Calculated properties

| crystal | symmetry | functional | formation enthalpy [eV/atom] | measured |
|---|---|---|---|---|
| Sc₃Bi₂Se | P-3m1 | r2SCAN | -1.13 | - |
| Zn₂SiO₄ | Pbca | r2SCANh | -2.25 | Zn2SiO4 (willemite, R-3): formation enthalpy = -1584 kJ/mol (298 K) |
| Mg2RhGe | P63/mmc | r2SCAN | -0.52 | - |
| Ag₂HgSnTe₄ | I-42m | r2SCAN | -0.18 | - |
| TbMoFe₁₁ | Imm2 | r2SCAN | 0.05 | - |
| Pb₇SCl₁₂ | R-3 | r2SCAN+rVV10 | -1.28 | - |
| HfCoGe | Pnma | r2SCAN | -0.63 | - |
| Sr₃Cu₂Ge₃ | Cmcm | r2SCAN | -0.51 | - |
| Ca₂Pd₃ | Immm | r2SCAN+rVV10 | -0.66 | - |
| InTe | I4/mcm | HSE06+D3 | -0.34 | formation enthalpy = -17.2 kcal/mol, or -0.373 eV/atom (298 K) |
| Rb2OsO2F4 | C2/m | rev-vdW-DF2 | -2.16 | - |
| Ba₂Al₃Ge | Pmm2 | r2SCAN | -0.43 | - |
| Ga2Se | P-3m1 | r2SCAN+rVV10 | -0.24 | - |
| Zr₆CoGa₂ | P-62m | r2SCAN | -0.41 | - |
| YPdPt₄Al₂ | I4/mmm | r2SCAN | -1.14 | - |
| ordered Mg₀.₂₅Zn₀.₇₅S | P-43m | r2SCAN | -1.14 | - |